Q: What does HSE06 give for Ag1 Au1 Se1 in Cmcm?
A: The theoretical E_gap is 1.27 eV.